First-principles data

Q: What does LAK on r2SCAN geometries give for a Zn atom (bonded to 3 O; to 4 O without the defect; 2.61 Å from the defect) at an O vacancy (charge +2; the missing O was bonded to 2 In and 2 Zn; nearest metals Zn at 2.3 Å, In at 2.5 Å, Zn at 2.6 Å, In at 3.1 Å and In at 3.3 Å) in amorphous 4:2:3 indium-gallium-zinc oxide (remark: such values missed their lab check; a learned potential made the glass)?
A: The zinc-67 quadrupolar coupling C_Q is 56.1 MHz.

Task: estimate the RPBE//rev-vdW-DF2 result for the reaction Ta(HN(CH3)2)(N(CH3)2)2(NH2)* → Ta(N(CH3)2)2(NH2)* + HN(CH3)2* on N-terminated ε-TaN(10-11).
Answer: ETS − EIS, with the adsorbed reactant as initial state 0.34 eV

Task: estimate the PBE0-D3(BJ)/SMD//B3LYP-D4 with no outer waters result for the aqueous conversion of [Ni(C2F3O2)(H2O)5]⁺ (octahedral, triplet, ligand bound by 1 carboxyl O) to [Ni(C2F3O2)(H2O)4]⁺ (octahedral, triplet, ligand bound by 2 carboxyl O) (balanced by liquid water; ligand, in any protonation state: trifluoroacetate) (remark: not checked against measurements).
Answer: standard Gibbs energy change at 25 °C 20.8 kJ/mol

Task: estimate the r2SCAN+rVV10 result for a full inhibitor layer of 1,3-diisopropylimidazol-2-ylidene (bound by IiPr → IiPr*) on a-Al₂O₃ with an OH site density of 7.2 sites/nm² (inhibitor coverage 0.9 nm⁻² (molecules), 1.11 nm² cell) (remark: one more molecule would fit; one patch of a glass that a learned potential made; the slab has a lower form).
Answer: mean surface-adsorbate C-Al bond length 2.12 Å, mean charge of a molecule's largest adsorbed fragment from Bader analysis 0.03 e and μ_cell(inhibited) − μ_cell(uninhibited), positive for the positive end outward 0.81 e Å

Q: What does RPBE//rev-vdW-DF2 give for the decomposition of surface-bound CHNH to surface-bound HCN and hydrogen adatom on Mo(110)?
A: The ETS − EIS, with the adsorbed reactant as initial state is 1.08 eV.

Task: estimate the ωB97M-V/C-PCM//B3LYP-D4 result for Si-Si bond scission (Si cluster model: Si(SiH₃)F₂-SiH₃, etchant: HF + H₃O⁺, solvent: water) (3 additional explicit water molecules, 1 M preassociated etchant, associative pathway) (remark: this method missed its lab check).
Answer: reactant-complex free energy at 25 °C, referenced to the free reactants 36.9 kJ/mol, ΔG at 25 °C from the separated reactants to the first transition state (Si–F bond formation with hydrogen transfer) 61.2 kJ/mol, ΔG(INT) vs. separated reactants (adduct, 25 °C) 62.9 kJ/mol, Gibbs free energy of TS2 (Si–Si cleavage and H transfer) relative to the separated reactants at 25 °C 141.4 kJ/mol and Gibbs free energy of the product complex relative to the separated reactants at 25 °C -97.5 kJ/mol

Task: estimate the transition-state theory on optB88-vdW//r2SCAN+rVV10 result for isopropoxodimethylaluminium adsorbed on clean (110) facet of W (cell footprint 1.13 nm², gas pressure set to 10 Pa) (remark: not checked against measurements).
Answer: log10 of the equilibrium site occupancy (fraction of sites) by the intact molecule at 250 °C, neglecting reactions 0.0

Q: What does ωB97X-D3(BJ) give for gaseous WHF3⁻ (doublet, anion of: trifluorohydridotungsten) (remark: a ground state's spin is unsure)?
A: The zero-point energy correction is 0.316 eV, the lowest harmonic vibrational frequency is 121 cm⁻¹ and the highest harmonic vibrational frequency is 1771 cm⁻¹.